First-principles data

| Formula | Symmetry | Functional | Energy of mixing ΔE_mix (reference states: AgHg2GaSe4 and AgHg2GaS4, both in space group I-42m) [meV/atom] |
|---|---|---|---|
| AgHg2GaSe2S2 | Fmm2 | BLYP | 5.876 |